First-principles data

crystal & symmetry & system & theory & computed smallest direct gap [eV] \\
\hline
AuAlS2 & P42/m, #84 & - & HSE06+D3(BJ) & 4.545 \\
LiCa2PO & P4/mmm, #123 & - & PBEsol+D3 & 0.315 \\
Sr2SiSe5 & Cm, #8 & fixed Ba2SiSe5 cell & hybrid DFT (HSE06) & 2.235 \\
BeCd3Te4 & R3m & - & hybrid DFT (HSE06) & 1.845 \\